Calculated properties

Calculations on HfCp(NMe2)3 adsorbed on a free monolayer of WSe2 (intact molecule, surface coverage 0.66 nm^-2) with r2SCAN+rVV10 yield a smallest interatomic distance between non-bonded adsorbate H and surface Se atoms of 2.85 Å, a largest Hf-C bond length change upon adsorption of -0.054 Å and a largest Hf-N bond length change upon adsorption of 0.025 Å.